{"compound": "an O vacancy with added 2 Cl near the interface of amorphous SiO2 on amorphous InGaZnO4", "system": "1.3 Å into the amorphous InGaZnO4 from interface 1", "method": "r2SCAN", "remark": "one site in one model; shallow levels aren't counted; includes a wider rearrangement of the stack; its depth differs with its charge", "q(EF = E_VBM), a-InGaZnO4 [e]": 2, "stable charge state at the CBM of amorphous InGaZnO4 [e]": 0.00}